{"formula": "Ca2Zn6Si3", "sg": "P31m", "case": "neutral Zn-on-Ca antisite, 33-atom cell", "xc": "DFT-HSE06", "remark": "doubtful: the cell's symmetry or starting geometry may have kept it from a lower structure", "density of states N(E) averaged over approximately EF ± 0.4 eV [states/eV per atom]": 0.194}
{"formula": "tetragonal intermetallic Ir3InAl2", "sg": "P4/mmm, no. 123", "case": "gallium-for-indium substitution, on 1 of 4 sublattice sites", "xc": "DFT-HSE06", "density of states N(E) averaged over approximately EF ± 0.4 eV [states/eV per atom]": 0.176}
{"formula": "NbOBr3", "sg": "P-421m", "case": "Se substituting for Br (1-fold site), 1 in 24", "xc": "HSE06+D3", "lattice parameter a [angstrom]": 11.87, "c [angstrom]": 3.909, "avg. dopant–NN distance [angstrom]": 2.452, "volume change per atom [%]": 0.026}
{"formula": "rhombohedral InCdSbS(11-20) surface", "sg": "R3m, no. 160", "case": "film thickness 4.4 Å", "xc": "DFT-HSE06", "electron affinity [eV]": 3.15}
{"formula": "tetragonal BaRh2B2 (barium rhodium boride)", "sg": "I4/mmm, no. 139", "case": "neutral barium vacancy, 25-atom host supercell, chemical potentials taken from the elemental phases", "xc": "MACE-MPA-0 (machine-learned potential)", "defect formation enthalpy ΔHf [eV]": 2.35}
{"formula": "tetragonal intermetallic Ti4Fe", "sg": "I4/m, no. 87", "xc": "DFT (LDA)", "remark": "doubtful: it includes the strain energy of another functional's geometry", "formation energy from the elements [eV atom⁻¹]": -0.14}
{"formula": "LaFe", "sg": "R-3m", "case": "(11-20) surface, 5.9 Å film", "xc": "DFT-PBEsol", "vacuum work function [eV]": 2.92}
{"formula": "orthorhombic intermetallic Ca3La3Sn4", "sg": "Amm2, no. 38", "case": "zirconium-for-lanthanum substitution (site 1 of 2), on 1 of 9 sublattice sites", "xc": "AM05", "density of states N(E) averaged over approximately EF ± 0.4 eV [states/eV per atom]": 0.664}
{"formula": "tetragonal Hf3Si2 (hafnium silicide)", "sg": "P4/mbm, no. 127", "case": "sodium-for-hafnium substitution (6-fold site), on 1 of 18 sublattice sites", "xc": "PET-MAD-S 1.6 (machine-learned potential)", "energy of substitution [eV]": 3.02}
{"formula": "tetragonal Al5PSb4", "sg": "I-4, no. 82", "case": "neutral aluminum vacancy (next to 4 Sb), 40-atom supercell", "xc": "HISS", "remark": "doubtful", "total spin moment ms of the cell [μ_B]": 3}
{"formula": "tetragonal HfRuNiSi2 (hafnium ruthenium nickel silicide)", "sg": "I-4m2, no. 119", "xc": "DFT-r2SCAN", "calculated band-gap energy [eV]": 0.00}
{"formula": "tetragonal SrCuGe (strontium copper germanide)", "sg": "I41md, no. 109", "case": "(110) facet, film thickness 6.1 Å", "xc": "DFT-r2SCAN", "vacuum work function [eV]": 3.43}
{"formula": "tetragonal Co2PtPdSi2 (cobalt platinum palladium silicide)", "sg": "P4mm, no. 99", "case": "neutral palladium-on-silicon antisite (next to 4 Co, 4 Pd and 1 Pt), 24-atom host supercell, chemical potentials taken from the elemental phases", "xc": "DFT-r2SCAN", "remark": "doubtful: it includes the strain energy of another functional's geometry", "defect formation enthalpy ΔHf [eV]": 2.45}
{"formula": "orthorhombic intermetallic La2Pd3InGa4", "sg": "C222, no. 21", "case": "lead-for-gallium substitution (site 1 of 3), on 1 of 12 sublattice sites", "xc": "SevenNet-0 (machine-learned potential)", "remark": "doubtful: it relaxed to a cell whose proportions differ from the given one's by over 8%", "energy of substitution [eV]": 0.64}
{"formula": "IrCo2NiGa4", "sg": "R-3m", "case": "(10-10) surface, 3.6 Å film", "xc": "DFT-r2SCAN", "magnetic moment per atom [μ_B/atom]": 0.48}
{"formula": "tetragonal La5Ag2Sb (lanthanum silver antimonide)", "sg": "I4/mcm, no. 140", "case": "copper-for-silver substitution, on 1 of 8 sublattice sites", "xc": "vdW-DF2", "remark": "doubtful: it includes the strain energy of another functional's geometry", "energy of substitution [eV]": 0.12}
{"formula": "tetragonal intermetallic Ca3Pd4Al4", "sg": "I-42m, no. 121", "case": "nickel-for-palladium substitution, on 1 of 12 sublattice sites", "xc": "r²SCAN+rVV10", "density of states N(E) averaged over approximately EF ± 0.4 eV [states/eV per atom]": 0.460}
{"formula": "rhombohedral ZnCd3Se3Te", "sg": "R3m, no. 160", "case": "chlorine-for-tellurium substitution, on 1 of 4 sublattice sites", "xc": "DFT-HSE06", "calculated largest energy gap near the Fermi level [eV]": 1.340, "calculated gap between the highest occupied and lowest unoccupied levels [eV]": 0.000}
{"formula": "tetragonal intermetallic MgZr3Ti2", "sg": "P4/mmm, no. 123", "case": "indium-for-magnesium substitution, on 1 of 4 sublattice sites", "xc": "DFT-HSE06", "remark": "doubtful: it includes the strain energy of another functional's geometry", "energy of substitution [eV]": -0.81}
{"formula": "Nb4Mo2Si3Ge", "sg": "Amm2", "xc": "PET-OMat-S (machine-learned potential)", "S-wave velocity of the polycrystalline material [km/s]": 3.704, "θD from elastic constants [K]": 489.2}
{"formula": "orthorhombic In2BiTe (indium bismuth telluride)", "sg": "Cmcm, no. 63", "case": "(001) facet, film thickness 12.3 Å", "xc": "WC", "calculated band-gap energy [eV]": 0.00}
{"formula": "rhombohedral FrCrSe2 (francium chromium selenide)", "sg": "R-3m, no. 166", "case": "(11-20) facet, film thickness 5.8 Å", "xc": "DFT-r2SCAN", "average nearest-neighbor distance ⟨dNN⟩ [angstrom]": 2.786, "extent of the slab's atomic coordinates along the surface normal [angstrom]": 5.424, "shortest interatomic distance d_min [angstrom]": 2.433}
{"formula": "cubic intermetallic ZrIrPdAl", "sg": "F-43m, no. 216", "case": "neutral zirconium-on-palladium antisite, 32-atom supercell", "xc": "r²SCAN+rVV10", "density of states N(E) averaged over approximately EF ± 0.4 eV [states/eV per atom]": 0.579}
{"formula": "Na2LiRhCl6", "sg": "R3", "case": "neutral Na vacancy (site 1 of 2), 30-atom cell", "xc": "DFT-r2SCAN", "total spin moment ms of the cell [μ_B]": 1, "largest atomic spin magnetic moment [μ_B]": 0.360}
{"formula": "monoclinic NaK2BP2", "sg": "C2/m, no. 12", "case": "neutral sodium vacancy, 36-atom supercell", "xc": "DFT (LDA)", "remark": "doubtful", "total spin moment ms of the cell [μ_B]": 0.202, "largest atomic spin magnetic moment [μ_B]": 0.040}
{"formula": "orthorhombic Ca2MgO3 (calcium magnesium oxide)", "sg": "Immm, no. 71", "case": "(001) facet, film thickness 19.5 Å", "xc": "DFT-PBEsol", "electron affinity [eV]": 1.19}
{"formula": "monoclinic intermetallic Hf2Zr2Co2In5", "sg": "P2/m, no. 10", "xc": "DFT-PBEsol", "density of states N(E) averaged over approximately EF ± 0.4 eV [states/eV per atom]": 0.538}
{"formula": "monoclinic SnSi7C2", "sg": "Cm, no. 8", "case": "neutral silicon vacancy (site 2 of 7), 30-atom host supercell, chemical potentials taken from the elemental phases", "xc": "DFT-PBEsol", "defect formation enthalpy ΔHf [eV]": 1.90}
{"formula": "trigonal GaBAs2", "sg": "P3m1, no. 156", "case": "silicon-for-arsenic substitution (site 3 of 6), on 1 of 24 sublattice sites", "xc": "DFT (LDA)", "calculated gap between the highest occupied and lowest unoccupied levels [eV]": 0.000}
{"formula": "monoclinic Cu4Sr4Si3Ge5", "sg": "Cm, no. 8", "xc": "DFT-PBEsol", "cell volume per atom [Å^3/atom]": 19.6}
{"formula": "rhombohedral CoTeS2", "sg": "R-3m, no. 166", "case": "phosphorus-for-sulfur substitution, P doping level: 25%", "xc": "DFT (LDA)", "density of states N(E) averaged over approximately EF ± 0.4 eV [states/eV per atom]": 0.647}
{"formula": "tetragonal MgScZr2C (magnesium scandium zirconium carbide)", "sg": "P4/mmm, no. 123", "case": "silicon-for-carbon substitution, on 1 of 6 sublattice sites", "xc": "DFT-PBEsol", "energy of substitution [eV]": 2.17}